When Ti4ZnN3 (space group P63/mmc) is calculated with PBEsol, the incompressibility is 201 GPa. When the (100) face of Zn₂AgPt₂ (space group P4/mbm, #127) (11.0 Å slab) is calculated with HSE06 (remark: doubtful: it includes the strain energy of another functional's geometry), the specific surface energy is 1.50 J/m². We ran BEEF-vdW on Ni12Zn3Ge (space group Im-3m) and found that its magnetic moment is 0.26 μB per atom. We ran PET-MAD-S 1.6 (machine-learned potential) on Pd7SnGe2 (space group I4/mmm) and found that its formation energy is -0.51 eV per atom. We ran LDA on Ge substituting for Sb (site 2 of 2) in GaAl3P2Sb2 (space group Cm) (1 in 12) (remark: doubtful: it includes the strain energy of another functional's geometry) and found that its ΔE_sub is 0.61 eV. When Nb₂As₃ (space group C2/m, #12) is calculated with PET-OMAD-S (machine-learned potential), the incompressibility is 86 GPa. We ran r2SCAN on Co₂RhSc₃ (space group P4/mmm, #123) and found that its magnetic moment is 0.09 μB per atom. When cotunnite PbCl2 (space group Pnma) is calculated with r2SCAN, the formation energy is -1.37 eV per atom. Measurements on it find a formation enthalpy of -359 kJ/mol (orthorhombic).